Simulation summary

With r²SCAN, we obtain for GaPtTi₄ [I422, #97] (+1.6% biaxial strain in the (110) plane) a cell length a of 6.234 Å, a unit-cell parameter c of 5.189 Å, a theoretical density of 7.521 g/cm³, an average nearest-neighbor distance ⟨dNN⟩ of 2.661 Å, a shortest Ti nearest-neighbour distance of 2.674 Å and a longest Ti–X distance (X = first-shell neighbor) of 2.716 Å.

With SevenNet-0 (machine-learned potential), we obtain for Mg2Ta2O7 [C2/m] a bulk modulus B0 of 99 GPa.